DFT results

CdSiNSb in P3m1, at 1 GPa / DFT-LDA / cell volume per atom: 20.0 Å^3/atom
tetragonal La3TiAl2O9 in P4/mmm, -2% uniaxial strain along [110] / PET-OMat-S (machine-learned potential) / cell volume per atom: 11.4 Å^3/atom